Simulation summary

When the reaction SiCl2(g) + Cl* → SiCl3* (insertion in a surface bond) at a surface Si atom on Cl-terminated Si(001)-(2×1) under +3.0% biaxial strain (2.51 nm² supercell) is calculated with transition-state theory on RPBE//r2SCAN+rVV10 (remark: not checked against measurements), the log₁₀ of the rate of crossing the barrier from the gas, per free site, in s⁻¹, at p = 1 Torr and T = 400 °C is -6.1, the log₁₀ of the rate of crossing the barrier from the gas, per free site, in s⁻¹, at p = 1 Torr and T = 600 °C is -4.4, the log₁₀ of the rate of crossing the barrier from the gas, per free site, in s⁻¹, at p = 1 Torr and T = 800 °C is -3.2 and the log₁₀ of the rate of crossing the barrier from the gas, per free site, in s⁻¹, at p = 1 Torr and T = 1000 °C is -2.4.